crystal & space group & case & method & remark & result \\
\hline
AuAgNi$_6$ & P4/mmm & moments aligned ferromagnetically & r2SCAN meta-GGA & - & electronic DOS in a window of about ±0.2 eV centered on the Fermi energy 1.088 states/eV per atom; spin polarization P close to the Fermi level -73.64 %; highest spin moment of any atom 0.713 μB \\
MnLaNP & P4/nmm & - & DFT-LDA & doubtful & B$_0$ 186 GPa \\
Sn$_2$Mn$_2$La & I4/mmm & - & r2SCAN meta-GGA & - & mean atomic volume 24.0 Å³/atom \\
AlBiF$_6$ & R$\bar{3}$ & - & DFT (PBEsol) & - & mean atomic volume 14.3 Å³/atom \\
Fe$_4$MnV$_5$ & P4/mmm & - & DFT (PBEsol) & - & mean atomic volume 11.4 Å³/atom \\
Sn$_6$Au$_3$Pd & P3m1 & - & SevenNet-0 (machine-learned potential) & - & lowest ω$_{opt}$(Γ) (< 0 if imaginary) 21.36 cm^-1 \\
Cs2ZnSi & No. 63 & - & r2SCAN meta-GGA & doubtful: it includes the strain energy of another functional's geometry & formation energy from the elements -0.08 eV per atom \\
AgYSe$_2$ & C2/m & under biaxial strain of -3% in the (100) plane & HSE06 hybrid DFT & - & computed band-gap energy 2.34 eV \\
Nb7Ru & Im-3m & +4.5% uniaxial strain along [001] & r2SCAN meta-GGA & - & electronic DOS in a window of about ±0.2 eV centered on the Fermi energy 1.019 states/eV per atom; E$_{strain}$ 21.16 meV atom⁻¹; uniaxial tensile stress (negative in compression) 9.111 GPa \\
Cu$_5$CrP & P4/mmm & - & MACE-MPA-0 (machine-learned potential) & not the ground state & C$_{44}$ 51.57 GPa; Poisson's ratio from the Hill-averaged bulk and shear moduli 0.356; polycrystalline longitudinal sound velocity 4.909 km s⁻¹; aggregate shear-wave velocity V$_S$ 2.319 km s⁻¹; θ$_D$ from elastic constants 327.4 K \\
Mg$_4$SiGe$_3$P$_2$As$_6$ & P1 & ε_[001] = +1.5%, uniaxial & EV93 & - & computed band-gap energy 1.55 eV \\
MnWO4 & P2/c & - & HSEsol & - & net magnetization 0.83 μB/atom \\
CsSe$_3$ & P$\bar{1}$ & ε_[001] = +2.4%, uniaxial & DFT (PBEsol) & - & mean atomic volume 33.6 Å³/atom \\
GaAl$_4$N$_4$As & I$\bar{4}$m2 & ε_[001] = +1.5%, uniaxial & DFT (PBEsol) & - & electronic DOS in a window of about ±0.2 eV centered on the Fermi energy 0.135 states/eV per atom; E$_{strain}$ 1.033 meV atom⁻¹; uniaxial tensile stress (negative in compression) 1.566 GPa \\
Sn$_2$TiHfS$_8$ & P3m1 & - & mBEEF & - & computed band-gap energy 0.86 eV \\
Hg$_2$Mg$_3$SeTe$_4$ & R3m & +2% (0001) biaxial strain, out-of-plane dimension fixed & MACE-MPA-0+D3(BJ) (machine-learned potential) & - & E$_{strain}$ 7.506 meV atom⁻¹; mean in-plane normal stress in the tension-positive convention 1.742 GPa \\